Computed values

Crystal  Case  Functional  Remark  Result
bare (001)-oriented monoclinic HfO2 surface  ordered monolayer of the phosphonic acid C6H6F9O3P (R-PO(OH)2 → RPO3H* + H*, R = 1H,1H,2H,2H-perfluorohexyl, H* on a surface anion), packing density 1.9 molecules/nm², 1 per supercell  BEEF-vdW on rev-vdW-DF2 geometries  this kind of calculation missed its lab check; such changes were mostly too negative; the surface may rebuild to a lower form; protons moved, so the layer isn't quite the equation's product; includes a rearrangement of the surface  change in work function on coating (the step in the vacuum level, with no band bending) -0.97 eV
bare W(110)  ordered monolayer of the sulfonic acid C18H38O3S (R-SO3H → RSO3* + ½ H2, R = octadecyl), 4.04 molecules per nm², 2 per cell  optB88-vdW on rev-vdW-DF2 geometries  this kind of calculation missed its lab check; such changes were mostly too negative; noisy by about 0.05 eV; its size may be too small, as electrons may leak into the layer  change in work function on coating -3.28 eV
OH-terminated 4H-SiC(0001), one OH per outermost Si atom  ordered monolayer of the aminosilane C6H17NSi (O-H* + R-SiMe2(NMe2) → O-SiMe2R* + HNMe2, R = ethyl), packing density 2.04 molecules/nm², 1 per supercell  BEEF-vdW on rev-vdW-DF2 geometries  this kind of calculation missed its lab check; on the hexagonally stacked one of this polytype's two terraces; such changes were mostly too negative; the uncoated slab has two close forms, which differ in work function  change in work function on coating (the step in the vacuum level, with no band bending) 0.05 eV
bare rutile GeO2(110)  ordered monolayer of the phosphonic acid C6H7O3P (R-PO(OH)2 → RPO3H* + H*, R = phenyl, H* on a surface anion), packing density 3.74 molecules/nm², 2 per supercell  optB88-vdW on rev-vdW-DF2 geometries  this kind of calculation missed its lab check; sensitive to the slab's thickness; such changes were mostly too negative; a proton has passed between the heads, so the equation gives their average form  change in work function on coating (the step in the vacuum level, with no band bending) -2.68 eV
(111) face of bare nickel  ordered monolayer of the amine C18H39N (R-NH2 → RNH2*, R = octadecyl), packing density 4.81 molecules/nm², 1 per supercell  rev-vdW-DF2  this kind of calculation missed its lab check; such changes were mostly too negative  change in work function on coating -3.15 eV
unfunctionalized TiN(100)  ordered monolayer of the carboxylic acid C12H22O2 (R-COOH → RCOO* + ½ H2, R = undec-10-enyl), packing density 4.48 molecules/nm², 2 per supercell  BEEF-vdW on rev-vdW-DF2 geometries  this kind of calculation missed its lab check; such changes were mostly too negative  change in work function on coating 0.58 eV
(110) face of bare tantalum  ordered monolayer of the phosphonic acid C11H25O3P (R-PO(OH)2 → RPO3H* + ½ H2, R = undecyl), packing density 4.35 molecules/nm², 1 per supercell  rev-vdW-DF2  this kind of calculation missed its lab check; such changes were mostly too negative  change in work function on coating -2.49 eV
unfunctionalized RuO2(110)  ordered monolayer of the thiol C8H18S (R-SH → RS* + H*, R = octyl, H* on a surface anion), packing density 2.55 molecules/nm², 1 per supercell  optB88-vdW on rev-vdW-DF2 geometries  this kind of calculation missed its lab check; r2SCAN+rVV10's magnetism here may be an artefact; such changes were mostly too negative; noisy by about 0.05 eV; without spin, though the layer may be magnetic  change in work function on coating -0.82 eV
unfunctionalized ZrN(100)  ordered monolayer of the carboxylic acid C11H5F17O2 (R-COOH → RCOO* + ½ H2, R = 1H,1H,2H,2H-perfluorodecyl), packing density 2.73 molecules/nm², 2 per supercell  BEEF-vdW on rev-vdW-DF2 geometries  this kind of calculation missed its lab check; such changes were mostly too negative  change in work function on coating 0.79 eV
unfunctionalized AlN(10-10)  ordered monolayer of the sulfonic acid C10H5F17O3S (R-SO3H → RSO3* + H*, R = 1H,1H,2H,2H-perfluorodecyl, H* on a surface anion), packing density 2.59 molecules/nm², 2 per supercell  optB88-vdW on rev-vdW-DF2 geometries  this kind of calculation missed its lab check; such changes were mostly too negative  change in work function on coating (the step in the vacuum level, with no band bending) 0.23 eV
bare CoSi2(111), ending in a Si-Co-Si trilayer  ordered monolayer of the carboxylic acid C11H5F17O2 (R-COOH → RCOO* + ½ H2, R = 1H,1H,2H,2H-perfluorodecyl), packing density 3.28 molecules/nm², 2 per supercell  BEEF-vdW on rev-vdW-DF2 geometries  this kind of calculation missed its lab check; such changes were mostly too negative  change in work function on coating -0.28 eV
(0001) face of bare cobalt  ordered monolayer of the phosphonic acid C12H11O3P (R-PO(OH)2 → RPO3H* + ½ H2, R = biphenyl-4-yl), packing density 3.81 molecules/nm², 2 per supercell  r²SCAN+rVV10 on rev-vdW-DF2 geometries  this kind of calculation missed its lab check; such changes were mostly too negative  change in work function on coating -2.43 eV
bare Pt(111)  ordered monolayer of the phosphonic acid C10H6F17O3P (R-PO(OH)2 → RPO3H* + ½ H2, R = 1H,1H,2H,2H-perfluorodecyl), 3.75 molecules per nm², 1 per cell  r²SCAN+rVV10 on rev-vdW-DF2 geometries  this kind of calculation missed its lab check; such changes were mostly too negative  change in work function on coating 0.07 eV
bare wurtzite ZnO(10-10)  ordered monolayer of the carboxylic acid C12H25NO2 (R-COOH → RCOO* + H*, R = 11-aminoundecyl, H* on a surface anion), 2.98 molecules per nm², 1 per cell  rev-vdW-DF2  this kind of calculation missed its lab check; such changes were mostly too negative  change in work function on coating (the step in the vacuum level, with no band bending) -0.48 eV
bare rutile SnO2(110)  ordered monolayer of the sulfonic acid C10H5F17O3S (R-SO3H → RSO3* + H*, R = 1H,1H,2H,2H-perfluorodecyl, H* on a surface anion), packing density 2.33 molecules/nm², 1 per supercell  optB88-vdW on rev-vdW-DF2 geometries  this kind of calculation missed its lab check; sensitive to the slab's thickness; such changes were mostly too negative  change in work function on coating (the step in the vacuum level, with no band bending) -0.85 eV
bare rutile TiO2(110)  ordered monolayer of the thiol C12H23F3S (R-SH → RS* + H*, R = 12,12,12-trifluorododecyl, H* on a surface anion), packing density 3.92 molecules/nm², 3 per supercell  BEEF-vdW on rev-vdW-DF2 geometries  this kind of calculation missed its lab check; sensitive to the slab's thickness; such changes were mostly too negative; not every molecule is bonded to the surface; protons moved, so the layer isn't quite the equation's product  change in work function on coating (the step in the vacuum level, with no band bending) 1.36 eV